compound & symmetry & case & theory & remark & result \\
\hline
Au$_{2}$Ti & I4/mmm, #139 & - & HSE06 & - & theoretical band gap 0.0 eV \\
Co$_{3}$Nb & Fmmm, #69 & - & PBEsol & - & theoretical band gap 0.0 eV \\
Sn$_{2}$AgTeSe$_{3}$ & R$\bar{3}$m, #166 & neutral Sn antisite on the Te site (SnTe), 28-atom simulation cell & optB88-vdW & - & density of states within about 0.4 eV of the Fermi level 0.339 states/eV per atom \\
PtY$_{2}$Te & - & thin (11$\bar{2}$0)-oriented layer, ca. 12 Å thick, in the ordered crystal's own setting, outermost Pt sites occupied by Pd & PBEsol & - & work function 3.4 eV \\
Hf2GaC & P63/mmc & Zn substituting for Ga, 1 in 8 & r2SCAN & - & substitution energy 0.9 eV \\
Ge$_{2}$Si$_{5}$C & P3m1, #156 & - & SCAN & - & density of states within about 0.4 eV of the Fermi level 0.063 states/eV per atom \\
CaTeO$_{4}$ & I4$_{1}$/a, #88 & neutral O vacancy defect (VO), 24-atom host supercell, chemical potentials taken from the elemental phases & LDA & doubtful: it includes the strain energy of another functional's geometry & defect formation energy 1.6 eV \\
GeSeTe & I2$_{1}$2$_{1}$2$_{1}$, #24 & - & PBEsol & doubtful: the gap is so narrow that the bands may be inverted & mean electron mass 0.28 m_e \\
(010) CdPb$_{2}$Se$_{2}$Te surface & Immm, #71 & 9.1 Å thick film & PBEsol & - & theoretical band gap 0.3 eV \\
(111) L12 Cu$_{3}$Ag surface & Pm$\bar{3}$m, #221 & 8.6 Å thick film & LDA & - & density of states within about 0.2 eV of the Fermi level 0.262 states/eV per atom \\
(10$\bar{1}$0) Al$_{3}$Cu$_{2}$NiZr$_{3}$ surface & P$\bar{6}$2m, #189 & 22.5 Å thick film & SevenNet-l3i5 (machine-learned potential) & - & surface energy 1.7 J/m2 \\
Ti$_{8}$CO$_{4}$ & P$\bar{4}$m2, #115 & neutral Ti vacancy defect (VTi) (next to 4 O), 26-atom simulation cell & HISS & - & density of states within about 0.4 eV of the Fermi level 0.428 states/eV per atom \\
InAlBP3 & P3m1 & - & r2SCAN & - & energy of formation -0.2 eV/atom \\
Ga$_{2}$LaAg$_{3}$O$_{6}$ & C2/m, #12 & - & revM11 & - & theoretical band gap 8.0 eV \\
TaSr$_{2}$RbO$_{5}$ & Immm, #71 & - & PBEsol & - & bulk modulus 105 GPa \\
Ag$_{3}$Pt$_{2}$Hf$_{3}$ & P$\bar{6}$2m, #189 & - & r2SCAN & - & energy of formation -0.6 eV/atom \\
L12-ordered Pt$_{3}$Co & - & Ta atom occupying a Pt lattice site (TaPt), 1 of 24 replaced & HSE06 & doubtful & net spin moment of the cell 24.07 μB \\
AlZnPS & R3m, #160 & - & HSE06 & - & lattice constant a 3.856 Å; lattice constant c 18.83 Å; density 3.192 g/cm³; mean distance to the nearest neighbour 2.328 Å; shortest distance between two atoms 2.306 Å \\
ordered Zr$_{0.5}$Ti$_{0.5}$O$_{2}$ & - & thin (110)-oriented layer, film thickness ca. 7 Å, Miller indices {100} in the underlying tetragonal lattice, Se substitution at the outermost O positions & PBEsol & - & work function 5.3 eV \\
Ca3Ag2Zn & Cmmm & neutral Ag vacancy, 24-atom cell, from the pure elements & vdW-DF-cx & doubtful: it includes the strain energy of another functional's geometry & defect formation energy 1.1 eV \\
Be4CoAl & F-43m & Ni substituting for Co, 1 in 8 & r2SCAN & - & substitution energy 0.2 eV \\
(010) ZnCd$_{3}$S$_{2}$Se$_{2}$ surface & Amm2, #38 & 10.5 Å thick film & LDA & - & ionization energy 5.1 eV \\
W2SeTe3 & Pmc21 & sheet, 3 layers & rVV10 & doubtful & electron affinity 3.7 eV \\
(10$\bar{1}$0) Al$_{4}$RhIr$_{2}$Ca surface & R$\bar{3}$m, #166 & 4.9 Å thick film & HSE06 & - & density of states within about 0.2 eV of the Fermi level 0.392 states/eV per atom \\
CuSc$_{4}$Te & P2$_{1}$/m, #11 & - & LDA & - & density of states within about 0.4 eV of the Fermi level 1.157 states/eV per atom \\
(11$\bar{2}$0) Cu$_{3}$NiCo surface & R3m, #160 & 3.7 Å thick film & r²SCAN+rVV10 & - & density of states within about 0.2 eV of the Fermi level 0.572 states/eV per atom; spin polarisation near the Fermi level -45.60 %; largest spin moment on one atom 2.081 μB \\
PtSSe & C2/m, #12 & two-dimensional structure, 3-layer slab & BEEF-vdW & - & ionization energy 5.6 eV \\
Mg2InVO6 & R3 & neutral V vacancy, 40-atom cell & r²SCANh & - & theoretical widest gap near the Fermi level 1.088 eV; net spin moment of the cell 5 μB; largest spin moment on one atom 0.699 μB \\
MnFeSi & P-62m & (10-10) surface, 21.8 Å film & PBEsol & - & surface energy 2.7 J/m2 \\
Sb$_{3}$AsS$_{6}$ & Pmc2$_{1}$, #26 & two-dimensional structure, 1-layer & vdW-DF2 & doubtful & ionization energy 6.2 eV \\
Cu$_{4}$Pd$_{5}$W & P4/mmm, #123 & neutral Cu vacancy defect (VCu) (site 2 of 2), 40-atom host supercell, chemical potentials taken from the elemental phases & BEEF-vdW & doubtful: it includes the strain energy of another functional's geometry & defect formation energy 1.0 eV \\
GeSbTe$_{3}$ & - & two-dimensional structure & vdW-DF-cx & - & work function 5.0 eV \\